At the PBEsol level, zinc diffusion along the coincidence-site-lattice interface between rhodium (111) and nitrogen-terminated TiN(111) (coincidence-site match of 16:13 surface cells, θ = 13.9°, TiN strain -0.4%, -0.4%) (remark: the same calculation in r2SCAN missed its lab check; an idealized interface) shows an activation energy for migration of the Zn–vacancy pair on Rh sites along [-101] of 1.95 eV and an activation energy for migration of the Zn–vacancy pair on Rh sites along [1-21] of 1.95 eV.